Simulation summary

RhHfSi2 (Cmcm, no. 63) by r2SCAN → mean Bader basin volume (Hf) 14.1 Å³, mean Bader basin volume (Rh) 20.6 Å³, mean Bader basin volume (Si) 14.0 Å³
Bi3Sn2La (Pmc21, no. 26) by r2SCAN+rVV10 → mean Bader basin volume (La) 24.1 Å³, mean Bader basin volume (Sn) 29.7 Å³, mean Bader basin volume (Bi) 37.1 Å³
melilite-type Be2Dy2GeO7 by r2SCAN → mean Bader basin volume (Dy) 13.3 Å³, mean Bader basin volume (Be) 1.3 Å³, mean Bader basin volume (Ge) 7.0 Å³, mean Bader basin volume (O) 13.4 Å³
Tl8Bi (I4/mmm) by r2SCAN → mean Bader basin volume (Tl) 30.1 Å³, mean Bader basin volume (Bi) 34.0 Å³
orthorhombic NbEuO3 by r2SCAN → mean Bader basin volume (Eu) 17.4 Å³, mean Bader basin volume (Nb) 9.9 Å³, mean Bader basin volume (O) 12.5 Å³
Ba3InTe2O9 (P-3m1) by r2SCAN → mean Bader basin volume (Ba) 23.0 Å³, mean Bader basin volume (In) 11.5 Å³, mean Bader basin volume (Te) 11.8 Å³, mean Bader basin volume (O) 13.8 Å³
Sc2Rh5In (Pbam) by r2SCAN → mean Bader basin volume (Sc) 9.6 Å³, mean Bader basin volume (Rh) 18.0 Å³, mean Bader basin volume (In) 15.8 Å³
ZnGa2Te2Se2 (C2) by r2SCAN+rVV10 → mean Bader basin volume (Zn) 16.0 Å³, mean Bader basin volume (Ga) 16.2 Å³, mean Bader basin volume (Te) 38.0 Å³, mean Bader basin volume (Se) 32.3 Å³